crystal; system; functional; remark; result
isolated system of one neutral oxygen atom and one neutral bismuth atom; lowest electronic state found, relative to the separate atoms; scalar-relativistic MP2; "not checked against measurements; lacks spin-orbit coupling, which matters here"; "V(r = 1.5 Å) 1.899 eV; V(r = 1.6 Å) -1.201 eV; V(r = 1.8 Å) -3.747 eV"
isolated system of one neutral yttrium atom and one neutral antimony atom; lowest electronic state found, relative to the separate atoms; scalar-relativistic ωB97M-V; not checked against measurements; "V(r = 0.3 Å) 11591.3 eV; V(r = 0.35 Å) 7959.2 eV; V(r = 0.4 Å) 5482.0 eV; V(r = 0.45 Å) 3899.8 eV; V(r = 0.5 Å) 2877.5 eV; V(r = 0.6 Å) 1670.3 eV"
isolated system of one neutral calcium atom and one neutral cobalt atom; lowest electronic state found, relative to the separate atoms; scalar-relativistic CCSD(T); not checked against measurements; "V(r = 1.1 Å) 36.43 eV; V(r = 1.2 Å) 21.82 eV; V(r = 1.3 Å) 12.80 eV; V(r = 1.4 Å) 7.537 eV"
isolated system of one neutral titanium atom and one neutral osmium atom; lowest electronic state found, relative to the separate atoms; scalar-relativistic CCSD(T); "not checked against measurements; lacks spin-orbit coupling, which matters here"; "V(r = 1 Å) 126.8 eV; V(r = 1.1 Å) 73.61 eV; V(r = 1.2 Å) 41.16 eV; V(r = 1.3 Å) 21.22 eV; V(r = 1.4 Å) 9.165 eV; V(r = 1.5 Å) 2.116 eV"
isolated system of one neutral rubidium atom and one neutral hafnium atom; lowest electronic state found, relative to the separate atoms; scalar-relativistic ωB97M-V; "not checked against measurements; lacks spin-orbit coupling, which matters here"; "V(r = 1.8 Å) 10.81 eV; V(r = 2 Å) 5.392 eV; V(r = 2.2 Å) 2.769 eV; V(r = 2.4 Å) 1.460 eV; V(r = 2.6 Å) 0.758 eV; V(r = 2.8 Å) 0.364 eV"
isolated system of one neutral aluminum atom and one neutral strontium atom; lowest electronic state found, relative to the separate atoms; scalar-relativistic Hartree-Fock; not checked against measurements; "V(r = 0.5 Å) 1037.0 eV; V(r = 0.6 Å) 586.9 eV; V(r = 0.7 Å) 352.7 eV; V(r = 0.8 Å) 228.6 eV; V(r = 0.9 Å) 157.2 eV; V(r = 1 Å) 111.2 eV"
isolated system of one neutral bromine atom and one neutral tantalum atom; lowest electronic state found, relative to the separate atoms; scalar-relativistic Hartree-Fock; not checked against measurements; "V(r = 0.35 Å) 8737.6 eV; V(r = 0.4 Å) 5955.8 eV; V(r = 0.45 Å) 4198.6 eV; V(r = 0.5 Å) 3020.0 eV; V(r = 0.6 Å) 1581.5 eV; V(r = 0.7 Å) 880.1 eV"
isolated system of one neutral chromium atom and one neutral tin atom; lowest electronic state found, relative to the separate atoms; scalar-relativistic PBE0; not checked against measurements; "V(r = 1.3 Å) 46.93 eV; V(r = 1.4 Å) 30.65 eV; V(r = 1.5 Å) 19.89 eV; V(r = 1.6 Å) 12.80 eV; V(r = 1.8 Å) 4.928 eV; V(r = 2 Å) 1.407 eV"
isolated system of one neutral titanium atom and one neutral lanthanum atom; lowest electronic state found, relative to the separate atoms; scalar-relativistic r2SCAN; not checked against measurements; "V(r = 0.3 Å) 7829.8 eV; V(r = 0.35 Å) 5287.5 eV; V(r = 0.4 Å) 3730.2 eV; V(r = 0.45 Å) 2703.5 eV; V(r = 0.5 Å) 1960.2 eV; V(r = 0.6 Å) 1060.4 eV"
isolated system of one neutral argon atom and one neutral barium atom; lowest electronic state found, relative to the separate atoms; scalar-relativistic PBE0; not checked against measurements; "V(r = 3.25 Å) 0.190 eV; V(r = 3.5 Å) 0.124 eV; V(r = 3.75 Å) 0.079 eV; V(r = 4 Å) 0.046 eV"
isolated system of one neutral silicon atom and one neutral gold atom; lowest electronic state found, relative to the separate atoms; scalar-relativistic CCSD(T); not checked against measurements; "V(r = 0.5 Å) 1595.1 eV; V(r = 0.6 Å) 886.7 eV; V(r = 0.7 Å) 528.2 eV; V(r = 0.8 Å) 327.9 eV; V(r = 0.9 Å) 205.2 eV; V(r = 1 Å) 127.3 eV"
isolated system of one neutral aluminum atom and one neutral silver atom; lowest electronic state found, relative to the separate atoms; scalar-relativistic MP2; not checked against measurements; "V(r = 1.1 Å) 62.68 eV; V(r = 1.2 Å) 39.25 eV; V(r = 1.3 Å) 24.64 eV; V(r = 1.4 Å) 15.27 eV; V(r = 1.5 Å) 9.187 eV; V(r = 1.6 Å) 5.162 eV"
isolated system of one neutral manganese atom and one neutral lanthanum atom; lowest electronic state found, relative to the separate atoms; scalar-relativistic r2SCAN; not checked against measurements; "V(r = 0.3 Å) 8665.8 eV; V(r = 0.35 Å) 5836.1 eV; V(r = 0.4 Å) 4087.9 eV; V(r = 0.45 Å) 2906.6 eV; V(r = 0.5 Å) 2070.7 eV; V(r = 0.6 Å) 1112.6 eV"
an isolated pair of neutral Nb and Re atoms; lowest electronic state found, relative to the separate atoms; scalar-relativistic Hartree-Fock; "not checked against measurements; lacks spin-orbit coupling, which matters here"; "V(r = 1.1 Å) 135.6 eV; V(r = 1.2 Å) 82.13 eV; V(r = 1.3 Å) 49.48 eV; V(r = 1.4 Å) 29.59 eV; V(r = 1.5 Å) 17.74 eV; V(r = 1.6 Å) 10.90 eV"
an isolated pair of neutral O and Ca atoms; lowest electronic state found, relative to the separate atoms; scalar-relativistic Hartree-Fock; not checked against measurements; "V(r = 0.35 Å) 1036.5 eV; V(r = 0.4 Å) 757.7 eV; V(r = 0.45 Å) 570.0 eV; V(r = 0.5 Å) 431.3 eV; V(r = 0.6 Å) 240.9 eV; V(r = 0.7 Å) 133.8 eV"
an isolated pair of neutral Zn and Pt atoms; lowest electronic state found, relative to the separate atoms; scalar-relativistic Hartree-Fock; "not checked against measurements; lacks spin-orbit coupling, which matters here"; "V(r = 1 Å) 178.0 eV; V(r = 1.1 Å) 113.3 eV; V(r = 1.2 Å) 73.16 eV; V(r = 1.3 Å) 47.07 eV; V(r = 1.4 Å) 30.29 eV; V(r = 1.5 Å) 19.11 eV"
an isolated pair of neutral He and Zn atoms; lowest electronic state found, relative to the separate atoms; scalar-relativistic ωB97M-V; not checked against measurements; "V(r = 1.2 Å) 5.862 eV; V(r = 1.3 Å) 4.203 eV; V(r = 1.4 Å) 3.100 eV; V(r = 1.5 Å) 2.336 eV; V(r = 1.6 Å) 1.786 eV; V(r = 1.8 Å) 1.065 eV"
isolated system of one neutral boron atom and one neutral tellurium atom; lowest electronic state found, relative to the separate atoms; scalar-relativistic LDA; not checked against measurements; "V(r = 1.6 Å) -2.523 eV; V(r = 1.8 Å) -4.775 eV"
isolated system of one neutral silicon atom and one neutral cobalt atom; lowest electronic state found, relative to the separate atoms; scalar-relativistic PBE0; not checked against measurements; "V(r = 1.8 Å) -1.472 eV; V(r = 2 Å) -2.282 eV"
Ir + Ir system (two neutral atoms in free space); lowest electronic state found, relative to the separate atoms; scalar-relativistic LDA; "not checked against measurements; lacks spin-orbit coupling, which matters here"; "V(r = 1.1 Å) 181.9 eV; V(r = 1.2 Å) 108.0 eV; V(r = 1.3 Å) 62.67 eV; V(r = 1.4 Å) 34.82 eV; V(r = 1.5 Å) 17.77 eV; V(r = 1.6 Å) 7.410 eV"
isolated system of one neutral calcium atom and one neutral xenon atom; lowest electronic state found, relative to the separate atoms; scalar-relativistic LDA; not checked against measurements; "V(r = 1.2 Å) 92.79 eV; V(r = 1.3 Å) 66.16 eV; V(r = 1.4 Å) 48.05 eV; V(r = 1.5 Å) 34.58 eV; V(r = 1.6 Å) 24.83 eV; V(r = 1.8 Å) 12.84 eV"
isolated system of one neutral yttrium atom and one neutral lutetium atom; lowest electronic state found, relative to the separate atoms; scalar-relativistic Hartree-Fock; not checked against measurements; "V(r = 0.8 Å) 569.4 eV; V(r = 0.9 Å) 353.3 eV; V(r = 1 Å) 224.7 eV; V(r = 1.1 Å) 145.7 eV; V(r = 1.2 Å) 96.20 eV; V(r = 1.3 Å) 64.63 eV"
isolated system of one neutral strontium atom and one neutral mercury atom; lowest electronic state found, relative to the separate atoms; scalar-relativistic CCSD(T); not checked against measurements; "V(r = 1 Å) 265.7 eV; V(r = 1.1 Å) 171.3 eV; V(r = 1.2 Å) 113.1 eV; V(r = 1.3 Å) 76.25 eV; V(r = 1.4 Å) 52.34 eV; V(r = 1.5 Å) 36.60 eV"
isolated system of one neutral silicon atom and one neutral tin atom; lowest electronic state found, relative to the separate atoms; scalar-relativistic MP2; not checked against measurements; "V(r = 0.25 Å) 7540.2 eV; V(r = 0.3 Å) 5022.9 eV; V(r = 0.35 Å) 3493.1 eV; V(r = 0.4 Å) 2459.4 eV; V(r = 0.5 Å) 1309.1 eV; V(r = 0.6 Å) 767.3 eV"
isolated system of one neutral selenium atom and one neutral yttrium atom; lowest electronic state found, relative to the separate atoms; scalar-relativistic r2SCAN; not checked against measurements; "V(r = 1.3 Å) 49.75 eV; V(r = 1.4 Å) 32.92 eV; V(r = 1.5 Å) 21.48 eV; V(r = 1.6 Å) 12.76 eV; V(r = 1.8 Å) 2.370 eV; V(r = 2 Å) -2.535 eV"
isolated system of one neutral aluminum atom and one neutral molybdenum atom; lowest electronic state found, relative to the separate atoms; scalar-relativistic ωB97M-V; not checked against measurements; "V(r = 0.5 Å) 1071.5 eV; V(r = 0.6 Å) 599.6 eV; V(r = 0.7 Å) 365.6 eV; V(r = 0.8 Å) 236.2 eV; V(r = 0.9 Å) 156.1 eV; V(r = 1 Å) 102.4 eV"
an isolated pair of neutral Ge and Sn atoms; lowest electronic state found, relative to the separate atoms; scalar-relativistic ωB97M-V; not checked against measurements; "V(r = 0.7 Å) 765.8 eV; V(r = 0.8 Å) 470.3 eV; V(r = 0.9 Å) 287.0 eV; V(r = 1 Å) 175.3 eV; V(r = 1.1 Å) 108.6 eV; V(r = 1.2 Å) 68.49 eV"
an isolated pair of neutral I and Hg atoms; lowest electronic state found, relative to the separate atoms; scalar-relativistic Hartree-Fock; not checked against measurements; "V(r = 0.9 Å) 580.7 eV; V(r = 1 Å) 370.4 eV; V(r = 1.1 Å) 237.1 eV; V(r = 1.2 Å) 153.3 eV; V(r = 1.3 Å) 100.2 eV; V(r = 1.4 Å) 66.22 eV"
isolated system of one neutral argon atom and one neutral rhenium atom; lowest electronic state found, relative to the separate atoms; scalar-relativistic LDA; not checked against measurements; "V(r = 0.7 Å) 591.2 eV; V(r = 0.8 Å) 357.4 eV; V(r = 0.9 Å) 219.8 eV"
isolated system of one neutral phosphorus atom and one neutral lead atom; lowest electronic state found, relative to the separate atoms; scalar-relativistic MP2; not checked against measurements; "V(r = 0.5 Å) 1796.1 eV; V(r = 0.6 Å) 1021.0 eV; V(r = 0.7 Å) 616.4 eV; V(r = 0.8 Å) 375.9 eV; V(r = 0.9 Å) 232.2 eV"
isolated system of one neutral strontium atom and one neutral iridium atom; lowest electronic state found, relative to the separate atoms; scalar-relativistic r2SCAN; "not checked against measurements; lacks spin-orbit coupling, which matters here"; "V(r = 1.8 Å) 1.119 eV; V(r = 2 Å) -1.593 eV; V(r = 2.2 Å) -2.751 eV"
an isolated pair of neutral Na and Fe atoms; lowest electronic state found, relative to the separate atoms; scalar-relativistic MP2; not checked against measurements; "V(r = 0.15 Å) 9827.5 eV; V(r = 0.2 Å) 5587.5 eV; V(r = 0.25 Å) 3510.7 eV; V(r = 0.3 Å) 2379.1 eV; V(r = 0.35 Å) 1621.3 eV; V(r = 0.4 Å) 1114.4 eV"